GGA-PBEsol gives an YNi2B2C(1 0 0) slab (I4/mmm) (3.5 Å film) an electron work function of 4.40 eV.
r²SCAN gives a half-Heusler YAuPb(1 1 0) slab (11.9 Å film) an electron work function of 3.94 eV.
BLYP gives a neutral Se vacancy (site 2 of 2) in a sheet of Hf3S4Se2 (27-atom cell) an electron work function of 4.56 eV.
GGA-PBEsol predicts that a PtPdGeSi(1 0 0) slab (Pmn21) (3.6 Å film) has an electron work function of 4.81 eV.
WC gives a HfZr(11-20) slab (P-6m2) (7.9 Å film) an electron work function of 3.21 eV.
GGA-PBE gives the (001) surface of B20 RuGe (P213) (7.2 Å film) an electron work function of 4.61 eV.
revPBE gives a CoPtGe2(1 0 0) slab (Pmn21) (3.6 Å film) an electron work function of 4.57 eV.
DFT-LDA predicts that a VTaO4(1 0 0) slab (Cmmm) (6.6 Å film) has an electron work function of 4.75 eV.
GGA-PBE predicts that a Hf5NbC6(0 1 0) slab (C2/m) (4.9 Å film) has an electron work function of 3.50 eV.
GGA-PBEsol gives a WP2(0 1 0) slab (Cmc21) (5.6 Å film) an electron work function of 5.05 eV.
GGA-PBEsol gives the (010) surface of HfMoP2 (Imm2) (5.1 Å film) an electron work function of 4.42 eV.
GGA-PBEsol gives a MoAs2(1 0 0) slab (C2/m) (15.8 Å film) an electron work function of 4.53 eV.